{"compound": "Sr4Bi6Se13", "space_group": "P21/m", "method": "HSE06", "calculated band-gap energy [eV]": 0.89}
{"compound": "Ba7Hf4Nb2O18N", "space_group": "I4/mmm", "method": "r2SCAN", "calculated band-gap energy [eV]": 0.00}
{"compound": "TiVO4", "space_group": "P21/m", "method": "HSE06", "calculated band-gap energy [eV]": 2.33}
{"compound": "Mg4Sc5In3S16", "space_group": "P2", "method": "an optimally tuned hybrid with spin-orbit coupling", "calculated band-gap energy [eV]": 3.50}
{"compound": "Ca4HfN4", "space_group": "P-1", "method": "r2SCAN", "calculated band-gap energy [eV]": 1.64}
{"compound": "Y2Te3", "space_group": "C2/m", "method": "HSE06", "calculated band-gap energy [eV]": 1.39}
{"compound": "Zr2TiSe2", "space_group": "I4/mmm", "method": "r2SCAN+rVV10", "calculated band-gap energy [eV]": 0.00}
{"compound": "Na3La(O2)3", "space_group": "P1", "method": "HSE06", "calculated band-gap energy [eV]": 5.10}
{"compound": "Cd3S2Cl2", "space_group": "I213", "method": "r2SCAN", "calculated band-gap energy [eV]": 2.69}
{"compound": "ThH2S", "space_group": "Pmmn", "method": "r2SCAN", "calculated band-gap energy [eV]": 2.30}
{"compound": "TiTa2AsP6O24", "space_group": "R3", "method": "r2SCANh", "calculated band-gap energy [eV]": 2.70}
{"compound": "K2Mo3S13", "space_group": "P31m", "method": "HSE06", "calculated band-gap energy [eV]": 2.22}